Computed values

unsupported (001) nanosheet comprising 6 cationic layers of m-HfO<sub>2</sub> (P21/c), 2×1 cell, bare, doped with 1 Al for Hf and 1 interstitial H per 53 Å² cell, dopants in the second cation layer | r2SCAN on r2SCAN+rVV10 geometries (remark: the same calculation in r2SCAN+rVV10 missed its lab check) | Al segregation energy with respect to the middle of the slab (negative values favor segregation): -0.295 eV per Al
free-standing (100) slab of polar orthorhombic (Pca21) ZrO<sub>2</sub> with 6 cation layers, polar axis c, 1×2 cell, bare, doped with 1 Al for Zr and 1 interstitial H per 51 Å² cell, dopants in the outermost cation layer | LDA on r2SCAN+rVV10 geometries (remark: the same calculation in r2SCAN+rVV10 missed its lab check; the doped film is only metastable; the doped film is only metastable with the dopants in the middle) | Al segregation energy with respect to the middle of the slab (negative values favor segregation): -1.582 eV per Al